| crystal | system | method | smallest bond length d(Ti–O) [Å] | distance from Ti to its farthest bonded O neighbor [Å] | Ti(surface)-Cl(adsorbate) bond distance [Å] |
|---|---|---|---|---|---|
| clean anatase-TiO2(101) slab | surface Ti atom (bonded to 5 O, and to Cl of the adsorbate; 0.8 Å below the adsorbate-free surface's top heavy atom; one of 3 alike) beside intact adsorbed TiCl4, coverage 0.86 per nm² | r2SCAN+rVV10 | 1.86 | 2.05 | 2.41 |